First-principles data

r2SCAN shifted to the HSE06 gap gives TlBe₂BO₃F₂ [R32, #155] a n⊥c (λ = 589 nm) of 1.68 and a real part of the refractive index for E ∥ c at 589 nm of 1.65.
r2SCAN shifted to the HSE06 gap predicts that Sr2Zr3O8 [C2/m] has a n (λ = 589 nm, E nearly ⊥ bc) of 1.86, a n(589 nm) at 10° from c of 1.94 and a real part of the refractive index for E ∥ b at 589 nm of 1.95.
r2SCAN+U+rVV10 shifted to the HSE06 gap predicts that RbAgMnBr6 [P312] has a n⊥c (λ = 589 nm) of 1.94 and a real part of the refractive index for E ∥ c at 589 nm of 1.83.
r2SCAN shifted to the HSE06 gap predicts that Ba₄TlSbO₈ [Cmmm, #65] has an a-axis refractive index at 589 nm of 2.00, a real part of the refractive index for E ∥ b at 589 nm of 2.10 and a real part of the refractive index for E ∥ c at 589 nm of 2.00.
r2SCAN+rVV10 shifted to the HSE06 gap predicts that sodium barium lanthanum bromide (NaBaLaBr₆) [P3̄1c, #163] has a n⊥c (λ = 589 nm) of 1.77 and a real part of the refractive index for E ∥ c at 589 nm of 1.76.
r2SCAN shifted to the HSE06 gap gives barium platinum hydride (BaPtH₆) [R3̄m, #166] a n⊥c (λ = 589 nm) of 2.12 and a real part of the refractive index for E ∥ c at 589 nm of 2.13.
r2SCAN+rVV10 shifted to the HSE06 gap gives TaCs₅O₄Cl₂ [Amm2, #38] an a-axis refractive index at 589 nm of 1.71, a real part of the refractive index for E ∥ b at 589 nm of 1.70 and a real part of the refractive index for E ∥ c at 589 nm of 1.71.
r2SCAN+U shifted to the HSE06 gap predicts that 6H-SrMnO3 [P63/mmc] has a n⊥c (λ = 589 nm) of 2.50 and a real part of the refractive index for E ∥ c at 589 nm of 2.61.
r2SCAN shifted to the HSE06 gap gives bismuth scandium oxide (Bi₃ScO₆) [P2₁/c, #14] a refractive index at 589 nm normal to the ab plane of 2.53, a real part of the refractive index for E ∥ b at 589 nm of 2.54 and an a-axis refractive index at 589 nm of 2.57.
r2SCAN+U+rVV10 shifted to the HSE06 gap gives HgMn3Cl8 [R-3m] a n⊥c (λ = 589 nm) of 1.93 and a real part of the refractive index for E ∥ c at 589 nm of 1.86.
r2SCAN+U shifted to the HSE06 gap predicts that VCaSi₂O₇ [C2, #5] has a n(589 nm) at 40° from c of 1.86, a real part of the refractive index for E ∥ b at 589 nm of 1.89 and a n(589 nm) at 30° from the a axis of 2.01.
r2SCAN+U+rVV10 shifted to the HSE06 gap predicts that cesium thallium iron chloride (Cs₃TlFe₂Cl₈) [C2, #5] has a n(589 nm) at 5° from the a axis of 1.75, a real part of the refractive index for E ∥ b at 589 nm of 1.76 and an index of refraction at 589 nm almost perpendicular to the ab-plane of 1.77.
r2SCAN+rVV10 shifted to the HSE06 gap gives ZnK₄P₂S₈ [P1̄, #2] a n(589 nm) at 37° from the a axis of 2.05, a n(589 nm) at 43° from c of 2.09 and a n(589 nm) at 47° from c of 2.16.
r2SCAN+rVV10 shifted to the HSE06 gap predicts that C14H40N6O16 [P-1] has a n (λ = 589 nm, E at 54° to b) of 1.50, a n(589 nm) at 40° from c of 1.57 and a n(589 nm) at 14° from the a axis of 1.64.
r2SCAN shifted to the HSE06 gap+SOC gives CaMg₂Bi₂ intermetallic [P3̄m1, #164] a n⊥c (λ = 589 nm) of 4.30 and a real part of the refractive index for E ∥ c at 589 nm of 4.45.
r2SCAN+rVV10 shifted to the HSE06 gap gives MnSiS₄ [C2/m, #12] a n(589 nm) at 41° from the a axis of 3.25, a real part of the refractive index for E ∥ b at 589 nm of 4.35 and a n(589 nm) at 15° from c of 4.62.
r2SCAN shifted to the HSE06 gap gives lithium palladium fluoride (Li₂PdF₆) [P4₂/mnm, #136] a n⊥c (λ = 589 nm) of 1.72 and a real part of the refractive index for E ∥ c at 589 nm of 1.81.
r2SCAN shifted to the HSE06 gap+SOC predicts that K3TlI4 [I4/mmm] has a n⊥c (λ = 589 nm) of 2.04 and a real part of the refractive index for E ∥ c at 589 nm of 1.97.
r2SCAN shifted to the HSE06 gap predicts that O3-potassium chromium disulfide has a n⊥c (λ = 589 nm) of 2.75 and a real part of the refractive index for E ∥ c at 589 nm of 2.42.
r2SCAN+rVV10 shifted to the HSE06 gap gives rubidium yttrium protactinium sulfide (Rb₂Y₂PaS₆) [C2/m, #12] a refractive index at 589 nm normal to the ab plane of 2.06, a real part of the refractive index for E ∥ b at 589 nm of 2.55 and an a-axis refractive index at 589 nm of 2.56.
r2SCAN shifted to the HSE06 gap predicts that Pa₂N₃F [C2/m, #12] has a n(589 nm) at 8° from the a axis of 2.94, a real part of the refractive index for E ∥ b at 589 nm of 3.02 and an index of refraction at 589 nm almost perpendicular to the ab-plane of 3.02.
r2SCAN shifted to the HSE06 gap predicts that potassium sodium cadmium oxide (KNaCd₃O₄) [Cm, #8] has a real part of the refractive index for E ∥ b at 589 nm of 2.25, a n(589 nm) at 21° from the a axis of 2.28 and a n(589 nm) at 64° from c of 2.40.
r2SCAN+U+rVV10 shifted to the HSE06 gap gives magnesium indium vanadium chloride (MgInVCl₆) [C2, #5] a n(589 nm) at 36° from c of 1.75, a n(589 nm) at 36° from the a axis of 1.97 and a real part of the refractive index for E ∥ b at 589 nm of 2.14.
r2SCAN shifted to the HSE06 gap gives Be₂B₂₄C [C222, #21] an a-axis refractive index at 589 nm of 2.95, a real part of the refractive index for E ∥ b at 589 nm of 3.00 and a real part of the refractive index for E ∥ c at 589 nm of 2.91.
r2SCAN shifted to the HSE06 gap predicts that Ni₂GeSe₄ [Pnma, #62] has an a-axis refractive index at 589 nm of 4.37, a real part of the refractive index for E ∥ b at 589 nm of 4.38 and a real part of the refractive index for E ∥ c at 589 nm of 4.44.
r2SCAN shifted to the HSE06 gap predicts that Tl2U3NpO12 [R-3m] has a n⊥c (λ = 589 nm) of 2.04 and a real part of the refractive index for E ∥ c at 589 nm of 2.13.
r2SCAN+rVV10 shifted to the HSE06 gap gives Sr2AcPaSb4 [P2/m] a n (λ = 589 nm, E nearly ⊥ bc) of 2.95, a real part of the refractive index for E ∥ b at 589 nm of 3.21 and a n(589 nm) at 5° from c of 3.23.
r2SCAN+rVV10 shifted to the HSE06 gap gives C12H18O5 [Pc] a real part of the refractive index for E ∥ b at 589 nm of 1.58, a n(589 nm) at 16° from the a axis of 1.59 and a n(589 nm) at 23° from c of 1.67.
r2SCAN shifted to the HSE06 gap predicts that strontium copper neptunium sulfide (Sr₂CuNpS₅) [Cmc2₁, #36] has an a-axis refractive index at 589 nm of 2.34, a real part of the refractive index for E ∥ b at 589 nm of 2.44 and a real part of the refractive index for E ∥ c at 589 nm of 2.42.
r2SCAN+rVV10 shifted to the HSE06 gap gives C₄H₈O₂ [P1̄, #2] a n (λ = 589 nm, E at 3° to b) of 1.48, a n(589 nm) at 31° from c of 1.57 and a n(589 nm) at 31° from the a axis of 1.58.
r2SCAN+rVV10 shifted to the HSE06 gap gives silver beryllium chloride (AgBeCl₃) [P2₁/c, #14] a n(589 nm) at 6° from c of 1.79, a real part of the refractive index for E ∥ b at 589 nm of 1.80 and a n (λ = 589 nm, E nearly ⊥ bc) of 1.82.
r2SCAN+rVV10 shifted to the HSE06 gap gives tellurium [P6₃mc, #186] a n⊥c (λ = 589 nm) of 3.89 and a real part of the refractive index for E ∥ c at 589 nm of 4.87. When Te (P3121) is measured, the refractive index is 6.23 (single crystal, at 14000 nm, along c, 293 K). When Te (trigonal, P3121) is measured, the refractive index is 4.9 (single crystal, in the basal plane, approximate, over 4 to 8 um).